DFT results

bare Cu(111) slab, tetrakis(dimethylamido)hafnium adsorbed on a full inhibitor layer of isopropanol (bound by iPrOH → C3H7O* + ½ H2; 3.4 per nm²), simulation cell cross-section 1.48 nm² / r2SCAN+rVV10 / d(H_ads–Cu_surf), shortest 2.36 Å / elevation of the precursor's Hf above the highest non-hydrogen atom of the undisturbed layer 2.7 Å / net molecular charge in the adsorbed state (Bader partitioning) -0.01 e